Simulation summary

According to DFT (PBEsol), 4H-SiC (P63mc) (input structure: variant 1 in space group P63mc) (remark: doubtful: it includes the strain energy of another functional's geometry) has a ΔE relative to R3m of -0.20 meV/atom.